Calculations on Si at the Σ7 (321)[-111] symmetric tilt grain boundary in fcc Cu (1.05 solute atoms per nm²) with PBEsol (remark: the same calculation in r2SCAN missed its lab check) yield a lowest segregation energy E_seg,min with respect to the most stable solute site in bulk Cu (negative if bound) of -0.39 eV.